DFT results

Mn6SiGe3 (space group R3m) by SCAN+rVV10 => average DOS within approximately ±0.4 eV of the Fermi level 0.567 states/eV per atom, spin polarization around the Fermi energy -46.46 %, max. atomic spin moment m$_{s}$ 2.772 μ_B
Pd8GaTe2 (space group P-1) by PBEsol (remark: doubtful: it relaxed to a cell whose proportions differ from the given one's by over 8%) => average volume per atom 16.2 A^3/atom
(10$\bar{1}$0)-oriented trigonal LaVN$_{2}$ surface (space group P3$_{1}$21, trigonal), 6.4 Å thick layer by HSE06 (remark: doubtful: it includes the strain energy of another functional's geometry) => surface energy per unit area 1.19 J m-2
SrPt2ZnGe (space group I-4m2), (100) surface, 8.7 Å film by r2SCAN => mean nearest-neighbour distance 2.623 Å, vertical distance between the film's topmost and bottommost nuclei 6.771 Å, minimum nearest-neighbour distance 2.424 Å
rhombohedral Y$_{5}$CN$_{4}$ (space group R$\bar{3}$m, rhombohedral), neutral V$_\text{Y}$ center (site 2 of 3), supercell of 30 atoms by PBEsol => average DOS within approximately ±0.4 eV of the Fermi level 0.380 states/eV per atom
2H-SiC (space group P63mc), Pd substituting for Si, 1 in 24 by MN15-L => net spin magnetization integrated over the cell 2 μ_B, max. atomic spin moment m$_{s}$ 0.557 μ_B
CaC6 (space group R-3m), (10-10) surface, 3.7 Å film by HSEsol (remark: doubtful: it includes the strain energy of another functional's geometry) => surface energy per unit area 2.37 J m-2
A15 Nb3Ge (space group Pm-3n), Mg substituting for Nb, 8.33% Mg by HISS => average DOS within approximately ±0.4 eV of the Fermi level 0.558 states/eV per atom